Compound, Case, Functional, Remark, ⁶⁷Zn C_Q [MHz], Asymmetry parameter of the nuclear quadrupole interaction
Ga-Zn-O in the amorphous phase (Ga:Zn at. ratio 1:2), "Zn atom (bonded to 4 O at 1.92 to 2.06 Å), defect-free quenched configuration #2", DFT-r2SCAN, "such values missed their lab check; a learned potential made the glass; the sign means little, as η is near 1", 22.1, 0.96